DFT results

AgCuAl2S4 (space group I-4) | PBEsol | volume: 19 Å3/atom
Ag3I2Na3O2 (space group P-4m2) | MACE-MPA-0 (machine-learned potential) | volume: 21 Å3/atom
Ruddlesden-Popper O4Sr2Zr (space group I4/mmm), 12 GPa | rigid-ion Morse (force field) | volume: 15 Å3/atom
Re2Mo2SeTe7 (space group Pm) | rVV10 | volume: 26 Å3/atom